hexagonal Hf3Zr3In intermetallic in P63/m, Ge-for-In substitution, substituted fraction x = 1/4 by r2SCAN => density of states within about 0.4 eV of the Fermi energy 0.887 states/eV per atom